First-principles data

1. YMnRuC2 in I-4m2, neutral Y vacancy, 25-atom cell, from the pure elements: PET-OMat-S (machine-learned potential) formation energy 2.85 eV
2. Cu$_2$CdGeS$_2$Te$_2$ in Fmm2, neutral S self-interstitial, 32-atom cell: HSE theoretical max. energy gap near E$_F$ 0.857 eV, theoretical HOMO-LUMO gap 0.857 eV
3. TaS$_2$H in R3m: TASK directionally averaged hole effective mass (harmonic mean) 0.772 m₀
4. Ti$_8$V$_3$CrIr$_4$ in Pm$\bar{3}$m: MACE-MPA-0 (machine-learned potential) Hill-averaged shear modulus G$_H$ 86.42 GPa, Hill Young's modulus E$_H$ 222.5 GPa, highest phonon frequency at q = 0 for the cell used in the calculation 219.8 1/cm, formation energy referenced to the Fm$\bar{3}$m phases of Ti$_2$CrIr and Ti$_2$VIr -0.321 meV/atom, Voigt-Reuss-Hill Poisson ratio ν$_{VRH}$ 0.287, longitudinal sound velocity v$_l$ (polycrystalline) 5.468 km/s
5. LaPd$_4$Zn$_8$ in C2/m, Cd at the Zn position (14-fold site), 1 in 16: HSE12s DOS within ~0.4 eV of E$_F$ 0.399 states/eV per atom
6. La5ScZn4, (110) film, about 8 Å thick, with Cd for the outermost Zn: HSE DOS within ~0.2 eV of E$_F$ 0.747 states/eV per atom
7. TiTa$_2$Ge$_3$Si$_3$ in C2, (001) slab, 13.3 Å film: GGA-PBEsol surface energy per unit area 2.39 J m-2
8. CuIn$_5$S$_4$Se$_4$ in P$\bar{4}$2m, neutral vacant In site (next to 4 Se), 28-atom cell: r2SCANh theoretical HOMO-LUMO gap 0.316 eV, total spin magnetic moment of the cell 3 Bohr magnetons, largest local spin magnetic moment μ$_{spin}$ 0.499 Bohr magnetons